Simulation summary

Task: estimate the WC result for LiHfCoGe (F-43m, no. 216).
Answer: mean electron effective mass 1.29 m_e

Task: estimate the PET-MAD-S 1.6+D3(BJ) (machine-learned potential) result for KSbF6 (potassium hexafluoroantimonate) (Fm-3m, no. 225) (+1.5% uniaxial strain parallel to [001]).
Answer: volume 23 Å³/atom

Q: What does TM give for Hf3TiSe7Te (P3m1) (remark: doubtful: it includes the strain energy of another functional's geometry)?
A: The formation energy is -1.3 eV/atom.

Q: What does HISS give for InGaSe2 (R-3m, no. 166) (remark: doubtful: it includes the strain energy of another functional's geometry)?
A: The energy relative to the P4/mmm order is -51.14 meV/atom.

Task: estimate the HSE06 result for C10O10Re2 (C2/c, no. 15).
Answer: calculated band gap 3.8 eV

Q: What does PBEsol give for a 2D sheet of InGaSSe (biaxial in-plane strain ε = +1.5%)?
A: The calculated band gap is 1.8 eV.

Q: What does r2SCAN+D3(BJ) give for N (nitrogen) (Cmcm, no. 63) (under 3 GPa pressure) (remark: doubtful)?
A: The hole mass (harmonic mean over directions) is 3.342 m_e.

Q: What does PBEsol give for In4AlPAs4 (Cm, no. 8) (ε_biax = +1% in the (001) plane)?
A: The volume is 27 Å³/atom.

Task: estimate the PBEsol result for Sn4GeSiC2 (Pm, no. 6) (+4.5% uniaxial strain parallel to [100]).
Answer: volume 22 Å³/atom

Q: What does r2SCAN give for Cd3Be2S5 (Imm2, no. 44)?
A: The mean electron effective mass is 0.24 m_e.

Task: estimate the LDA result for Sc2FeAl4Sn2 (I4/mmm, no. 139).
Answer: density of states within about 0.2 eV of the Fermi level 0.337 states/eV per atom

Q: What does MACE-MPA-0 (machine-learned potential) give for Co2Cu4AgPt (Pmm2, no. 25)?
A: The volume is 13 Å³/atom.

Task: estimate the r2SCAN result for TlAgCdS2 (P2/c, no. 13).
Answer: density 6.206 g/cm³, mean distance to the nearest neighbour 2.573 Å, lattice constant a 6.964 Å, lattice constant b 5.631 Å, lattice constant c 6.920 Å and β of the conventional cell 105.5 °

Q: What does r2SCAN give for AuAg2Sn2 (Pmma, no. 51) (keeping the AuCo2Sn2 lattice)?
A: The density of states within about 0.2 eV of the Fermi level is 0.310 states/eV per atom.

Task: estimate the r2SCAN result for Cu4InSn2Sb (Pmm2, no. 25).
Answer: formation energy 0.1 eV/atom

Task: estimate the HSE06 result for Ti3MoAl2 (P4/mmm, no. 123) (under 4 GPa pressure) (remark: doubtful: the run may have ended in a false, metastable or unconverged electronic or spin state).
Answer: density of states within about 0.2 eV of the Fermi level 0.334 states/eV per atom